DFT results

tetragonal Al5Ni2Ti [I4/mmm], neutral interstitial C atom, 32-atom host supercell | r²SCAN | largest shift of a host atom: 0.106 Å
tetragonal In2Ba3O5Se [P4/mmm], neutral Ba self-interstitial, 33-atom host supercell | PBEsol | largest shift of a host atom: 1.174 Å
orthorhombic AgCa2N [Cmcm], neutral Ag self-interstitial, 32-atom host supercell | r²SCAN | largest shift of a host atom: 0.895 Å
Pt5Pd [P4/mmm], neutral B interstitial, 24-atom cell | r²SCAN | largest shift of a host atom: 0.126 Å
cubic SnTiBa2O6 [Fm-3m], neutral Ti self-interstitial, 40-atom host supercell | r²SCAN | largest shift of a host atom: 1.884 Å
Ta3Nb5As3P5 [Cm], neutral H interstitial, 32-atom cell | r²SCAN | largest shift of a host atom: 0.042 Å
Sr2HgP2 [Cmc21], neutral Sr vacancy (9-fold site), 30-atom cell | r²SCAN | largest shift of a host atom: 0.563 Å
orthorhombic barium lead oxide, neutral interstitial Cu atom, 30-atom host supercell | r²SCAN | largest shift of a host atom: 0.885 Å
orthorhombic Hg2Be2STe3 [Pmm2], neutral vacant S site, 32-atom host supercell | r²SCAN | largest shift of a host atom: 0.853 Å
monoclinic Ga8Te4SeS3 [Pm], neutral interstitial H atom, 32-atom host supercell | r2SCAN+D3(BJ) | largest shift of a host atom: 0.489 Å
cubic Cs2SiH6 [Fm-3m], neutral H self-interstitial, 36-atom host supercell | r²SCAN | largest shift of a host atom: 1.245 Å
Sr2In2Al [C2/m], neutral Al interstitial, 30-atom cell | r²SCAN | largest shift of a host atom: 0.618 Å
tetragonal Al11Hf5 [P4mm], neutral interstitial H atom, 32-atom host supercell | r²SCAN | largest shift of a host atom: 0.090 Å
In2Ga2N3As [Cm], neutral F interstitial, 32-atom cell | r²SCAN | largest shift of a host atom: 0.143 Å
hexagonal IrLaGe [P63/mmc], neutral interstitial H atom, 24-atom host supercell | r²SCAN | largest shift of a host atom: 0.072 Å
CaH2O2 [P-3m1], neutral Li interstitial, 70-atom cell | r²SCAN | largest shift of a host atom: 1.254 Å